{"formula": "Mg2Zn", "sg": "I4/mcm", "xc": "r2SCAN meta-GGA", "net magnetization [μB per atom]": 0.00}
{"formula": "Mg2NiZn3", "sg": "R-3m", "xc": "HSE06 hybrid DFT", "net magnetization [μB per atom]": 0.00}
{"formula": "CuSiAsS", "sg": "P3m1", "xc": "HSE06 hybrid DFT", "net magnetization [μB per atom]": 0.00}
{"formula": "Ti4Au4N3", "sg": "P-6m2", "xc": "r2SCAN meta-GGA", "net magnetization [μB per atom]": 0.00}
{"formula": "Rb3Lu2Sc7Te12", "sg": "C2/m", "xc": "r2SCAN+rVV10", "net magnetization [μB per atom]": 0.00}
{"formula": "SrLaWReN6", "sg": "R3", "xc": "r2SCAN meta-GGA", "net magnetization [μB per atom]": 0.00}
{"formula": "SrSeO4", "sg": "P21/c", "xc": "r2SCAN meta-GGA", "net magnetization [μB per atom]": 0.00}
{"formula": "RbInSe2", "sg": "I-42d", "xc": "r2SCAN meta-GGA", "net magnetization [μB per atom]": 0.00}